{"formula": "Cu3Au-type PbPt3", "case": "Sb(Pb) defect, substituted fraction x = 1/8", "xc": "PET-OMAD-S (machine-learned potential)", "ΔE_sub [eV]": -0.34}
{"formula": "wurtzite MgO(11-20) slab", "sg": "P63mc", "case": "film 8.3 angstroms in thickness", "xc": "LDA", "remark": "doubtful: it includes the strain energy of another functional's geometry", "surface formation energy [J/m²]": 1.69, "observed": "MgO (Fm-3m): surface energy = 1.2 J/m² (single crystal, solid-vapour)"}
{"formula": "trigonal HfSSe", "sg": "P3m1", "case": "2D slab, number of layers: 1", "xc": "PBE0@PBE", "calculated smallest direct gap [eV]": 3.263}
{"formula": "Ta2WMoAl12", "sg": "Pmmm", "case": "neutral Al vacancy (site 6 of 6), 32-atom cell, from the pure elements", "xc": "GGA-PBEsol", "E_f [eV]": 1.28}